Simulation summary

Task: estimate the GFN1-xTB (tight binding) result for 21R-SiC (R3m, No. 160).
Answer: energy per atom referenced to the P63mc structure -9.05 meV per atom